Computed values

Within r²SCAN molecular dynamics, the recoil ejection of F from the surface of fluorinated bixbyite In₂O₃(111) (3.4 bridging F nm⁻²) (single recoil event of 5.29 eV, outermost F knocked outward at 0° to the surface normal, 2 F-In bonds to the substrate, 1.78 nm² supercell at 0 K) (remark: the fragment may still share charge with the slab where its flight was stopped) is found to have a greatest force pulling the F back of 2.38 eV/Å, a rise of the F at the greatest force of 0.89 Å, an angle of its flight from the normal (as the F comes clear) of 10 degrees, a kinetic energy of its lateral motion (as the F comes clear) of 0.03 eV, a kinetic energy of the slab (as the F comes clear) of 0.34 eV and a largest displacement in the slab (as the F comes clear) of 0.31 Å.